## amorphous TiO2 with 4.1 OH/nm², reaction O-[C5H13O2Si]* + MoCl5 → O-MoCl4* + [C5H13O2Si]Cl* at a full inhibitor layer of trimethoxy(propyl)silane (bound by Si(nPr)(OMe)3 + H* → SiC5H13O2* + CH4O; 2.0 per nm²), less one molecule per cell,, 1.46 nm² supercell, gas pressure 10 Pa
transition-state theory on r²SCAN+rVV10 results
remark: not checked against measurements; from a constrained structure, not a true saddle; one patch of a glass that a learned potential made; the product can fall back, so it assumes a further step that takes 1 s; the true top may be higher; with estimated vibrations
log10 of the net turnover frequency in s⁻¹ at 250 °C, neglecting competing reactions: -2.8
log10 of the net turnover frequency in s⁻¹ at 400 °C, neglecting competing reactions: -4.9
log10 of the net turnover frequency in s⁻¹ at 550 °C, neglecting competing reactions: -6.6

## monoclinic gallia, lithium–lithium complex (Li_Ga–Li_Ga), lowest formation energy configuration for each q
HSE06 results
remark: the pair may not be bound; the supercell may bias an open shell's anisotropy; not checked against measurements
formation enthalpy change ΔHf of the defect (q = -3, EF = E_VBM) at -1.5% hydrostatic volumetric strain: 90 meV
formation enthalpy change ΔHf of the defect (q = -3, EF = E_VBM) at +1.5% hydrostatic volumetric strain: -109 meV
strain-induced shift in formation energy under -2% in-plane biaxial strain on (001), q = -3, EF = E_VBM: 138 meV
strain-induced shift in formation energy under +2% in-plane biaxial strain on (001), q = -3, EF = E_VBM: -565 meV
strain-induced shift in formation energy for charge state q = -3 with EF at the valence band maximum, uniaxial stress along [100], ε = -1%: 28 meV
strain-induced shift in formation energy for charge state q = -3 with EF at the valence band maximum, uniaxial stress along [100], ε = +1%: -40 meV

## single interstitial In atom in a-Si4O5N2, total charge +1, sample mean over the set of cells
HSE06 on r²SCAN geometries results
remark: not checked against measurements; a learned potential made the glass
diffusion barrier for 10 Å of travel starting at the global-minimum site: 2.27 eV

## In2O3 (amorphous), O atom (bonded to 3 In; 2.65 Å from the defect) at interstitial H (charge +1; as a hydroxyl; nearest metals In at 2.7 Å, In at 2.7 Å, In at 2.7 Å, In at 2.8 Å and In at 2.9 Å)
LAK on r²SCAN geometries results
remark: such values missed their lab check; a learned potential made the glass
NQCC C_Q for ¹⁷O: 4.51 MHz

## reaction ring-C6* → chain-C6* on Si-terminated MnP-type RhSi(011) (axes b < a < c), chain-C6: a chain of bare carbon atoms, ring-C6: a ring of bare carbon atoms
harmonic transition-state theory on rev-vdW-DF2 results
remark: this method missed its lab check on barriers
log₁₀ of the forward rate constant kf (s⁻¹) at 200 °C: 6.6
log₁₀ of the forward rate constant kf (s⁻¹) at 300 °C: 7.8
log₁₀ of the forward rate constant kf (s⁻¹) at 400 °C: 8.7
decadic logarithm of the backward rate coefficient in s⁻¹ at 300 °C: 1.3

## amorphous SiO2 with a surface OH density of 4.1 nm⁻², etch step (*O)3SiCl + HCl(g) → (*O)2SiCl2 + *OH (HCl breaking the Si-O back bond), reacting Si initially has nearest neighbors O at 1.61, 1.62 and 1.64 Å and Cl at 2.04 Å and loses its bond to the one at 1.64 Å, 1.45 nm² cell
transition-state theory on RPBE//r²SCAN+rVV10 results
remark: r2SCAN+rVV10 missed its lab check on barriers; one patch of a glass that a learned potential made; one site of one small amorphous model; the reference surface relaxed to a lower form; the surface is metastable, as it has a lower form
log10(r/s⁻¹) for barrier crossing per vacant site from the gas at 1 Torr and 25 °C: -20.9
log10(r/s⁻¹) for barrier crossing per vacant site from the gas at 1 Torr and 250 °C: -11.0
log10(r/s⁻¹) for barrier crossing per vacant site from the gas at 1 Torr and 600 °C: -5.7

## P42/nmc tetragonal Hf0.5Zr0.5O2, Ga on 12.5% of cation sites, compensating O vacancies on 3.12% of O sites, stress-free, Hf14Zr14Ga4O62 SQS supercell, one configuration
r²SCAN+rVV10 results
remark: the tetragonal cell is distorted, and is tetragonal only on average
effective coordination number (ECN) of O: 3.2
average first-shell bond length of O: 2.106 angstrom

## amorphous InGaZnO4 (cooled at 270 K/ps), O atom (neighbours Ga at 1.96 Å (which has 4 O), Zn at 2.04 Å (4 O), Zn at 2.05 Å (4 O), In at 2.12 Å (5 O); 2.32 Å from the defect) at an O vacancy (charge +2; the missing O was bonded to 2 In and 1 Zn; nearest metals Zn at 2.0 Å, In at 2.5 Å, In at 2.6 Å, Zn at 2.8 Å and Zn at 3.0 Å), 1 eV broadening, energy scale calibrated to ZnO's measured peak
r²SCAN with a full core hole results
remark: such values missed their lab check; a learned potential made the glass; includes a lasting rearrangement of the glass
O K-edge XANES onset energy at σ = 0.25 Mb: 532.45 eV
O K-edge XAS centroid (528–548 eV): 538.10 eV
energy of the sole O K-edge XANES peak: 537.4 eV

## I in place of one Al atom 5.7 Å below the Al-terminated NiAl(100) surface
BEEF-vdW on rescaled rev-vdW-DF2 geometries results
remark: the same calculation in rev-vdW-DF2 missed its lab check on pure metals; the clean slab may be magnetic
substitution energy of I for Al (I referenced to gas-phase HI minus ½ H2, Al to solid Al): 4.81 eV

## cyclo[CH2CH2CH2CHCHCH] adsorbed on Ru(10-15)
r²SCAN+rVV10//rev-vdW-DF2 results
remark: the same calculation in rev-vdW-DF2 missed its lab check
formation energy referenced to gas-phase CH4 and H2: 3.76 eV

## the reaction CH2CHCHC* → CHCHCHC* + H* on Co/Si-terminated CoSi(100)
harmonic transition-state theory on r²SCAN+rVV10//rev-vdW-DF2 results
remark: the same calculation in rev-vdW-DF2 missed its lab check on barriers; the slab's lower magnetic state isn't used
log₁₀ of the forward rate constant kf (s⁻¹) at 200 °C: 10.2
log₁₀ of the forward rate constant kf (s⁻¹) at 300 °C: 10.6
log₁₀ of the forward rate constant kf (s⁻¹) at 400 °C: 11.0
log10 of the reverse reaction rate per site in s⁻¹ at unit coverages and 300 °C: 8.4

## rock-salt MgO supercell with 1 of its 16 Mg atoms replaced by Be, (111) film at +2% biaxial strain, space group Cm, pseudocubic axes a ≤ b ≤ c, single domain at 0 K and fixed strain
r²SCAN+rVV10 with PBEsol's Born charges and ε∞ results
remark: this method missed its lab check; r2SCAN+rVV10 misses the rise in permittivity seen in real (Be,Mg)O films
smallest principal static dielectric constant εs,min: 10.2
second-largest eigenvalue of the total (electronic + ionic) dielectric tensor: 10.5
largest eigenvalue of the static dielectric tensor: 10.7